First-principles data

NiPtSn(0001) slab [P6_3/mmc, hexagonal] / DFT-r2SCAN (remark: on the NiSn side of (0001), with the saddle 0.01 eV below the gas) / H2S dissociation barrier starting from the gas-phase molecule at the r2SCAN level: 0.00 eV
Ni4As3P2 [P-6m2], (0001) surface / DFT-r2SCAN (remark: on (0001), with the saddle 0.08 eV below the gas) / H2S dissociation barrier starting from the gas-phase molecule at the r2SCAN level: 0.00 eV
Pt10As3Te17(001) slab [P-1, triclinic] / DFT-r2SCAN (remark: on the As3Te7 side of (001), S next to As, H to Te) / H2S dissociation barrier starting from the gas-phase molecule at the r2SCAN level: 0.18 eV / r2SCAN activation energy for dissociation of adsorbed H2S: 0.33 eV / energy of the H2S dissociation transition state with the r2SCAN functional: 0.18 eV / H2S dissociated-state energy with the fragments next to each other (r2SCAN meta-GGA): -0.05 eV
Pd5Si2 [C2/c], (111) surface / DFT-r2SCAN (remark: on (111), with the saddle 0.76 eV below the gas) / H2S dissociation barrier starting from the gas-phase molecule at the r2SCAN level: 0.00 eV